Computed values

Calculations on dissolved Ga in NbSi2 (P6222) (rich limits set by the pure elements or spontaneous vacancies, ignoring other compounds) with optB86b-vdW on r²SCAN geometries (remark: not checked against measurements) yield an equilibrium interstitial diffusion activation energy Q in the Nb-rich limit, measured from its lowest-energy site of 4.48 eV and an equilibrium interstitial diffusion activation energy Q in the Si-rich limit, measured from its lowest-energy site of 3.68 eV. With harmonic transition-state theory on optB88-vdW//rev-vdW-DF2, we obtain for the CH3OH* → CH3O* + H* step on ruthenium(10-15) carrying 1.2 preadsorbed 1,3-cyclohexadiene (chd) molecules per nm² (1.69 nm² cell, chd: 1,3-cyclohexadiene) (remark: the same calculation in rev-vdW-DF2 missed its lab check on clean surfaces' barriers; any barrier to entering the layer is left out) a log10 of the reactive sticking coefficient at 300 °C, neglecting site blocking by the layer of -0.2. With DFT-HSE06, we obtain for an O vacancy near the interface of SiO2 on 4H-SiC(1-100) (4.4 Å into the amorphous SiO2 from interface 1, at a site bonded to 2 Si) (remark: one site in one model; shallow levels aren't counted) a stable charge state q at E_F = E_V (4H-SiC) of 2 e and an equilibrium defect charge with E_F aligned to the bottom of the conduction band of 4H-SiC of 0.00 e. With ωB97M-V//r²SCAN+rVV10, we obtain for SiHCl3 on hydroxylated β-Ga2O3(010) (5.8 terminal and 5.8 bridging OH per nm²) (associative (non-dissociative) adsorption at 0.73 nm⁻²) (remark: not checked against measurements; at best metastable, as a reacted form is lower in r2SCAN+rVV10; a bond of the surface opens) an adsorption energy, negative when adsorption is favourable of -1.39 eV. Calculations on a substitutional zinc dopant neighboring a substitutional sulfur dopant in c-silicon (charge +1, spin 1/2, about Cs symmetry, nucleus: Zn with 3 Si at 2.34 to 2.41 Å and 1 S at 2.59 Å, part of the defect, 2.41 Å from the atom with the most spin) with r²SCAN on HSE06 geometries (remark: probably depends on the cell's size) yield a net spin within the atom's Voronoi cell of 0.092 electrons. Calculations on zinc blende Al0.75Sc0.25N with Zn on 2.08% of the cation sites and Zr on 2.08% of the cation sites (stress-free, one quasi-random Al34Sc12ZrZnN48 cell) with HSE06 on r²SCAN+rVV10 geometries (remark: not checked against measurements) yield a ΔE_v relative to wurtzite (anion alignment) of 0.07 eV and a ΔCBM vs. wurtzite, anion alignment of -0.94 eV. Calculations on an ordered monolayer of the phosphonic acid C7H9O3P (R-PO(OH)2 → RPO3H* + ½ H2, R = benzyl) on bare Pt(111) surface (5 × 10¹⁴ molecules/cm², 2 per cell) with rev-vdW-DF2 (remark: this kind of calculation missed its lab check; such tilts were far too large) yield a mean θ_tilt (tail axis to surface normal) of 26 deg. With r²SCAN on HSE06 geometries, we obtain for La on Hf's site next to Zr on Hf's site in monoclinic HfO2 (P21/c) (charge +1, spin 1, about C1 symmetry, nucleus: La with 7 O at 2.31 to 2.42 Å, part of the defect, 2.34 Å from the atom with the most spin) (remark: the isotropic part lacks core polarization) an isotropic part of the ¹³⁹La hyperfine tensor of 106 MHz and a b(¹³⁹La) (A∥ = a_iso + 2b) of -19.4 MHz. Calculations on one NO molecule on free-standing graphene with a six-atom hole (one ring) whose 6 rim atoms each carry one H with RPBE-D3(0) on r²SCAN+rVV10 geometries (remark: r2SCAN+rVV10 missed its lab check on the few such cases measured; a lower site may be missing; partly strain, at r2SCAN+rVV10's lattice constant) yield a diffusion barrier through the sheet, starting from the physisorption site of 1.37 eV. Calculations on a neutral P atom on N's site in H-covered GaN(0001) (H on three top atoms in four, 1.05 nm² cell) with HSE06-D3(BJ)//r²SCAN+rVV10 (remark: r2SCAN+rVV10 missed its lab check; includes a rearrangement of the surface) yield a segregation energy to the 4th atomic layer from the 6th (negative = energetically favored) of -0.28 eV. With DFT-r2SCAN, we obtain for a Ga atom (bonded to 4 O; 2.81 Å from the defect) at an O vacancy (charge 0; the missing O was bonded to 3 Ga; nearest metals Ga at 1.4 Å, Ga at 1.5 Å, Ga at 2.8 Å, Ga at 3.4 Å and Ga at 3.6 Å) in amorphous gallium zinc oxide with an atomic Ga:Zn ratio of 2:1 (remark: such values missed their lab check; a learned potential made the glass; includes a lasting rearrangement of the glass) a ⁷¹Ga quadrupole coupling C_Q (eQV_zz/h) of 16.9 MHz and a quadrupolar asymmetry of 0.51. Calculations on an O vacancy holding one H (charge 0; as H on metal; the missing O was bonded to 3 Ga; nearest metals Ga at 1.8 Å, Ga at 1.9 Å, Ga at 2.5 Å, Ga at 3.0 Å and Zn at 3.0 Å) in amorphous gallium zinc oxide with an atomic Ga:Zn ratio of 5:1 with HSE06 on r²SCAN geometries (remark: not checked against measurements; a learned potential made the glass; this form is never the stable one in HSE06) yield a second-moment width √M_2 of the full In, Ga and H ESR hyperfine envelope of 67.0 mT, a square root of the second central moment of the full EPR spectrum due to In, Ga and H hyperfine interactions without the nucleus contributing most of 23.5 mT and a participation ratio (PR) of the spin density as a fraction of a roughly 170-atom cell of 0.039. Calculations on an O atom (bonded to 3 In and 1 Ga; to 3 In without the defect; 2.28 Å from the defect) at interstitial H (charge -1; as a hydroxyl; nearest metals In at 2.5 Å, In at 2.5 Å, In at 2.6 Å, In at 2.8 Å and Ga at 3.0 Å) in amorphous indium gallium oxide with an atomic In:Ga ratio of 1:1 with DFT-r2SCAN (remark: such values missed their lab check; a learned potential made the glass; metals trap two of the electrons, and in HSE06 such forms are almost never as stable as charge +1; includes a lasting rearrangement of the glass) yield a C_Q (e²qQ/h) of ¹⁷O of -3.59 MHz and a quadrupolar asymmetry of 0.17. With HSE06 ΔSCF on r²SCAN+rVV10 geometries, we obtain for a C atom (in C9H24HfN3; bonded to 2 H, N and C; one of 3 alike) of reacted Hf(NEtMe)4 (split into C9H24HfN3 (on Al and N) and C3H8N (on Al)) on pristine AlN (10-10) facet (adsorption density 0.59 nm⁻²) (remark: its lab check passed, but had no case like this; other products may be lower) a C 1s core-level binding energy (CLBE, from the surface's pre-adsorption vacuum level, aligned to one measured peak) of 290.82 eV. Calculations on the reaction O-H* + O-Zr(OH)3* → (O)2Zr(OH)2* + H2O (condensation; following O-H* + ZrCl4 → O-ZrCl3* + HCl and then O-ZrCl3* + H2O → O-ZrCl2(OH)* + HCl and then O-ZrCl2(OH)* + H2O → O-ZrCl(OH)2* + HCl and then O-ZrCl(OH)2* + H2O → O-Zr(OH)3* + HCl; the grafted Zr is bonded to one O and one OH of the surface) on amorphous SiO2 with 4.1 OH per nm² (1.45 nm² cell) with HSE06-D3(BJ)//r²SCAN+rVV10 (remark: may be largely strain; one patch of a glass that a learned potential made) yield a calculated E_gap (thin slab, incl. surface states, after reaction, any gas product removed) of 7.26 eV, a post-reaction HOMO level of the slab relative to E_vac (any gaseous by-product removed) of -8.69 eV and an energy of the slab's lowest unoccupied state relative to the vacuum level after reaction and removal of any gas-phase product of -1.44 eV. Calculations on gallium-site iron neighboring gallium-site aluminum in wurtzite gallium(III) nitride (M_tot = 5 μ_B at q = 0, M_tot = 4 μ_B at q = -1) with DFT-r2SCAN (remark: one charge would lose its carrier to a band; such barriers missed their lab check, and real ones can be far lower) yield a classical barrier to electron trapping by the defect in charge state 0, from configuration-coordinate curves of 0.17 eV, a Marcus electron-capture barrier, q = 0 of 0.17 eV, a height of the crossing point above the initial-state minimum in the configuration coordinate diagram, hole capture at q = -1 of 2.13 eV and a Marcus barrier height for hole trapping at the defect with charge -1 of 2.17 eV.